Simulation summary

## Fe8Si2B3 (Pmmn)
DFT (r2SCAN) results
V_zz(Si): 3.42 ×10²¹ V/m²
Si-site field-gradient asymmetry parameter: 0.53

## ThCs2Cl4F2 (C2/m, no. 12)
r²SCAN+rVV10 results
V_zz(F): -0.82 ×10²¹ V/m²
F-site field-gradient asymmetry parameter: 0.34

## RhAg2F8 (C2/m, no. 12)
DFT (r2SCAN) results
V_zz(Ag): -14.2 ×10²¹ V/m²
Ag-site field-gradient asymmetry parameter: 0.99
V_zz(Rh): -16.2 ×10²¹ V/m²
Rh-site field-gradient asymmetry parameter: 0.69

## BaAg2Te2 (I4/mmm)
r²SCAN+rVV10 results
V_zz(Ag): -1.07 ×10²¹ V/m²
Ag-site field-gradient asymmetry parameter: 0.00
V_zz(Ba): 0.92 ×10²¹ V/m²
Ba-site field-gradient asymmetry parameter: 0.00
magnitude of the Ba quadrupole coupling constant: 5.23 MHz
maximum barium nuclear quadrupole resonance (NQR) frequency: 2.61 MHz

## Sc3TaRh12 (P4/mmm)
DFT (r2SCAN) results
V_zz(Ta): -1.32 ×10²¹ V/m²
Ta-site field-gradient asymmetry parameter: 0.00
magnitude of the Ta quadrupole coupling constant: 101 MHz
maximum tantalum nuclear quadrupole resonance (NQR) frequency: 21.7 MHz

## CuIrMg4La2 (Amm2, no. 38)
DFT (r2SCAN) results
V_zz(Cu): 5.27 ×10²¹ V/m²
Cu-site field-gradient asymmetry parameter: 0.59
magnitude of the Cu quadrupole coupling constant: 28.1 MHz
maximum copper nuclear quadrupole resonance (NQR) frequency: 14.8 MHz

## Y3Ir2Si2 (Cmcm)
DFT (r2SCAN) results
V_zz(Si): -2.62 ×10²¹ V/m²
Si-site field-gradient asymmetry parameter: 0.48

## Cu6PtRh (P4/mmm, no. 123)
DFT (r2SCAN) results
V_zz(Rh): -0.66 ×10²¹ V/m²
Rh-site field-gradient asymmetry parameter: 0.00

## Pt2Zr (Pnma, no. 62)
DFT (r2SCAN) results
V_zz(Zr): -3.48 ×10²¹ V/m²
Zr-site field-gradient asymmetry parameter: 0.85
magnitude of the Zr quadrupole coupling constant: 14.8 MHz
maximum zirconium nuclear quadrupole resonance (NQR) frequency: 4.01 MHz

## Ga2Te2S (Cc, no. 9)
r²SCAN+rVV10 results
V_zz(S): -10.9 ×10²¹ V/m²
S-site field-gradient asymmetry parameter: 0.26
magnitude of the S quadrupole coupling constant: 18.3 MHz
maximum sulfur nuclear quadrupole resonance (NQR) frequency: 9.27 MHz

## ReSrN3 (C2/c, no. 15)
DFT (r2SCAN) results
V_zz(Re): 12.8 ×10²¹ V/m²
Re-site field-gradient asymmetry parameter: 0.60
magnitude of the Re quadrupole coupling constant: 602 MHz
maximum rhenium nuclear quadrupole resonance (NQR) frequency: 170 MHz

## SmCoGa2 (Cmmm)
DFT (r2SCAN) results
V_zz(Co): -5.54 ×10²¹ V/m²
Co-site field-gradient asymmetry parameter: 0.32
magnitude of the Co quadrupole coupling constant: 56.3 MHz
maximum cobalt nuclear quadrupole resonance (NQR) frequency: 11.9 MHz

## GaHf2Ge3 (Amm2, no. 38)
DFT (r2SCAN) results
V_zz(Ga): -6.22 ×10²¹ V/m²
Ga-site field-gradient asymmetry parameter: 0.03
magnitude of the Ga quadrupole coupling constant: 25.7 MHz
maximum gallium nuclear quadrupole resonance (NQR) frequency: 12.9 MHz

## CeFe2Cl8 (C2/m)
r²SCAN+U+rVV10 results
V_zz(Fe): 11.2 ×10²¹ V/m²
Fe-site field-gradient asymmetry parameter: 0.35

## Sn2FeO2Cl2 (C2/m, no. 12)
r²SCAN+U+rVV10 results
V_zz(Fe): 10.9 ×10²¹ V/m²
Fe-site field-gradient asymmetry parameter: 0.07
V_zz(Sn): -21.9 ×10²¹ V/m²
Sn-site field-gradient asymmetry parameter: 0.56
V_zz(O): -1.74 ×10²¹ V/m²
O-site field-gradient asymmetry parameter: 0.44

## AcAgF4 (P4/mmm)
DFT (r2SCAN) results
V_zz(Ag): 0.50 ×10²¹ V/m²
Ag-site field-gradient asymmetry parameter: 0.00
V_zz(Ac): 12.0 ×10²¹ V/m²
Ac-site field-gradient asymmetry parameter: 0.00
V_zz(F): 0.65 ×10²¹ V/m²
F-site field-gradient asymmetry parameter: 0.55